First-principles data

bare Co(0001), Co atom (in C11H10Co2O5; bonded to 4 C, and to 4 Co of the surface) of the adsorbed product of the step CCTBA → CO* + C11H10Co2O5* (CCTBA dissociates at its Co-C bond), coverage 1.19 per nm² by PBEsol ΔSCF on r²SCAN+rVV10 geometries (remark: its lab check passed, but had no case like this; the product may have lower forms; about the mean of a spin-split line; less sure for a transition metal in a compound) → Co 2p3/2 BE shift from the substrate signal 0.65 eV